* Nb<sub>5</sub>Mo<sub>3</sub> (P4/mmm), +1% biaxial strain in the (100) plane: HISS D(E) averaged from about 0.2 eV below to about 0.2 eV above E<sub>F</sub> 0.739 states/eV per atom, E<sub>strained</sub> − E<sub>unstrained</sub> 4.660 meV/atom, average in-plane stress (tensile positive) 4.206 GPa
* Hf<sub>2</sub>Ge (I4/mcm), -2% biaxial strain in the (001) plane: MN15-L D(E) averaged from about 0.2 eV below to about 0.2 eV above E<sub>F</sub> 0.400 states/eV per atom
* Y3PdMg2 (P4/mmm): HSE06 hybrid DFT D(E) averaged from about 0.2 eV below to about 0.2 eV above E<sub>F</sub> 0.586 states/eV per atom
* Hf2CoN (Cmcm), -2.4% uniaxial strain along [010], other dimensions held: rVV10 D(E) averaged from about 0.2 eV below to about 0.2 eV above E<sub>F</sub> 0.683 states/eV per atom
* OsOBr<sub>2</sub> (Immm), on the lattice of OsOCl2: HISS+SOC D(E) averaged from about 0.2 eV below to about 0.2 eV above E<sub>F</sub> 0.188 states/eV per atom, Fermi-surface average of v<sub>F</sub> 9.492 10⁵ m/s
* Co<sub>2</sub>TiSi<sub>2</sub> (I4/mmm), on the lattice of Co2HfSi2: DFT (PBEsol) D(E) averaged from about 0.2 eV below to about 0.2 eV above E<sub>F</sub> 0.602 states/eV per atom, orientationally averaged unscreened plasma frequency 4.104 eV, basal-plane Drude plasma energy ħω_p 3.432 eV, bare c-axis plasma frequency ω<sub>p</sub>,c 5.194 eV, orientationally averaged ρλ figure of merit 11.81 10⁻¹⁶ Ω m², resistivity–mean free path product in the basal plane 15.65 10⁻¹⁶ Ω m²
* Mg<sub>2</sub>WCu<sub>3</sub> (P4/mmm): HSE06 hybrid DFT D(E) averaged from about 0.2 eV below to about 0.2 eV above E<sub>F</sub> 0.360 states/eV per atom
* Cd<sub>2</sub>MgSe<sub>2</sub>Te (Immm): DFT (PBEsol) D(E) averaged from about 0.2 eV below to about 0.2 eV above E<sub>F</sub> 0.131 states/eV per atom